Simulation summary

Within DFT (r2SCAN), orthorhombic RhAg5Au3 [Imm2] is found to have a heat of formation of 0.02 eV per atom. Measurements on H4MnO2Cl2 (C2/m) find a formation enthalpy of -1092 kJ/mol (monoclinic). Within rev-vdW-DF2, monoclinic H4MnO2Cl2 [C2/m] (remark: not the ground state) is found to have a heat of formation of -1.10 eV per atom. trigonal GeSb4Se4 [P-3m1] was studied in DFT (r2SCAN) (remark: doubtful: it includes the strain energy of another functional's geometry), where its heat of formation equals -0.17 eV per atom. rhombohedral Ti3Cu3S8 [R-3m] was studied in DFT (LDA), where its heat of formation equals -1.07 eV per atom.